First-principles data

- C diffusion along the Σ3(112)[1$\bar{1}$0] symmetric tilt GB in fcc Cu: PBEsol (remark: the same calculation in r2SCAN missed its lab check) segregation energy from its most stable site in bulk Cu (negative if bound) -0.61 eV